Simulation summary

1. SrPbSnTiO6 in I-4, #82, -1.5% biaxial strain parallel to (100): PET-OMat-S (machine-learned potential) strain-induced change in total energy 5.569 meV atom⁻¹, half-trace of the in-plane stress tensor (compression negative) -4.640 GPa
2. Cu2Al2Se3Te in C2, #5, ε_[100] = +1.6%, uniaxial: PET-OMAD-S (machine-learned potential) strain-induced change in total energy 1.032 meV atom⁻¹, σ_uniaxial (tensile > 0) 0.922 GPa
3. Sr2TiSnO6 in I4/m, #87, ε_[110] = +3%, uniaxial: rigid-ion Morse (force field) (remark: doubtful) strain-induced change in total energy 6.407 meV atom⁻¹, σ_uniaxial (tensile > 0) 5.166 GPa
4. Ga4AlP2As3 in R3m, #160, -1% biaxial strain parallel to (0001): PET-OMAD-S (machine-learned potential) strain-induced change in total energy 2.208 meV atom⁻¹, half-trace of the in-plane stress tensor (compression negative) -1.653 GPa
5. WMoS4, sheet, -1% biaxial strain in its plane: Stillinger-Weber (force field) strain-induced change in total energy 2.615 meV atom⁻¹, avg. in-plane σ2D (tension > 0) -1.524 N/m
6. MoRu9 in P-6m2, #187, -0.5% biaxial strain parallel to (0001): PET-OMat-S (machine-learned potential) strain-induced change in total energy 1.307 meV atom⁻¹, half-trace of the in-plane stress tensor (compression negative) -3.054 GPa
7. Ti2NbN3 in I4/mmm, #139, (001) biaxial strain, ε∥ = +2.4%, ε⊥ = 0: PET-MAD-S 1.6 (machine-learned potential) strain-induced change in total energy 22.08 meV atom⁻¹, half-trace of the in-plane stress tensor (compression negative) 13.76 GPa
8. Sn2SSe in Pmm2, #25, ε = -1.5% along [010], all other strain components zero: PBEsol strain-induced change in total energy 2.746 meV atom⁻¹, σ_uniaxial (tensile > 0) -2.346 GPa